Computed values

Q: What does DFT-PBEsol give for SrNiGa6 in P4/mmm?
A: The incompressibility is 75 GPa.

Task: estimate the SevenNet-0+D3(BJ) (machine-learned potential) result for orthorhombic Cs2CdSe2 in Ibam.
Answer: incompressibility 16 GPa

Task: estimate the DFT-HSE06 result for FeIn4 in Im-3m (remark: doubtful).
Answer: incompressibility 50 GPa

Task: estimate the DFT-PBEsol result for orthorhombic calcium tetraborate in Cmcm.
Answer: incompressibility 192 GPa

Task: estimate the rev-vdW-DF2 result for trigonal La2SnBr2 in P-3m1.
Answer: incompressibility 24 GPa

Q: What does EAM (force field) give for WMo4Ni in P3m1?
A: The incompressibility is 125 GPa.

Q: What does DFT-r2SCAN give for orthorhombic ordered Si0.5Ge0.5 in Pnnm?
A: The incompressibility is 85 GPa.

Q: What does MACE-MPA-0 (machine-learned potential) give for rhombohedral MoAl5 in R32?
A: The incompressibility is 142 GPa.